Simulation summary

Q: What does r2SCAN+U give for RaCo3V2O10H2 (space group R-3m, no. 166)?
A: The ab-plane hole mass is 1.3 m₀ and the c-axis hole effective mass is 46 m₀.